Within HISS, a Si monovacancy in 4H-SiC (k configuration on the Si sublattice, M(q = -2) = 2 μ_B, M(q = -3) = 1 μ_B) (remark: such values missed their lab check) is found to have an emission bandwidth at 0 K for hole capture by a center of charge -3 of 0.43 eV. Within HISS, Fe substituting for Si in low quartz (SiO2) (total magnetic moment 4 μB for q = 0 and 5 μB for q = -1, metastable configuration at q = -1) (remark: such values missed their lab check) is found to have an emission bandwidth at 0 K for electron capture by a center of charge 0 of 0.68 eV and an emission bandwidth at 0 K for hole capture by a center of charge -1 of 0.59 eV. Rh substituting for Hf in monoclinic HfO2 (net spin moment: 1 μB for charge 0, 0 μB for charge -1) was studied in r2SCAN (remark: such values missed their lab check), where its emission bandwidth at 0 K for electron capture by a center of charge 0 equals 0.50 eV. Se on Si's site next to a vacancy of Si in diamond cubic Si [Fd-3m] (net spin 1 μB at charge +1 and 2 μB at charge 0) was studied in HISS (remark: the spin is unsure; such values missed their lab check), where its emission bandwidth at 0 K for electron capture by a center of charge +1 equals 0.14 eV. Within DD-r²SCAN, In substituting for Ga adjacent to a N monovacancy in GaN (net spin moment: 0 μB for charge +1, 1 μB for charge 0) (remark: such values missed their lab check) is found to have an emission bandwidth at 0 K for hole capture by a center of charge 0 of 0.39 eV. S substituting for N in β-Si3N4 [P6_3/m, #176] (N sublattice position coordinated by 3 Si atoms, mean separation 1.74 Å, total spin magnetization 1 μB (charge state -2), 0 μB (charge state -3), metastable state of the -2 defect) was studied in HISS (remark: it has rearranged away from the named sites; one charge is never the lowest (negative U); such values missed their lab check), where its emission bandwidth at 0 K for hole capture by a center of charge -3 equals 0.47 eV.